r2SCAN+rVV10 gives the (100) surface of rutile WO2 (space group P42/mnm) (12.4 Å film) (remark: doubtful: it includes the strain energy of another functional's geometry) a surface energy of 2.15 J/m^2.
GGA-PBEsol predicts that the (11-20) surface plane of ordered CdS0.5Se0.5 (space group #166) (d_slab = 5.9 Å) has a surface energy of 0.74 J/m^2.
GGA-PBEsol predicts that the (11-20) surface plane of Cd2AsCl (space group #156) (d_slab = 8.9 Å) has a surface energy of 0.15 J/m^2.
PET-OMAD-S (machine-learned potential) gives the (010) surface of RuAs4 (space group P21/c) (5.1 Å film) a surface energy of 0.89 J/m^2.